crystal	system	functional	remark	vacancy-assisted diffusion activation energy measured from the Mo self-diffusion value (difference of migration barriers, less the binding to the vacancy) [eV]
In at an Mo site in a-MoN	mean over sites	r²SCAN	not checked against measurements; a learned potential made the glass; some hops end in hardly any well; only 2 sites gave a value; sites were chosen for an easy hop of the host's atom	-2.30